Simulation summary

At the HSE06 on r²SCAN geometries level, an O atom (bonded to 3 In and 1 Zn; 3.99 Å from the defect) at an O vacancy holding one H (charge -1; as H on metal; the missing O was bonded to 2 Ga and 1 Zn; nearest metals Zn at 1.4 Å, Ga at 1.4 Å, Ga at 2.0 Å, Zn at 3.4 Å and Zn at 3.7 Å) in amorphous InGaZnO4 (cooled at 3 K/ps) (remark: such values missed their lab check; a learned potential made the glass; it may ionize in a larger cell; metals trap two of the electrons, and in HSE06 such forms are almost never as stable as charge +1) shows a ¹⁷O quadrupole coupling constant (C_Q) of 1.94 MHz.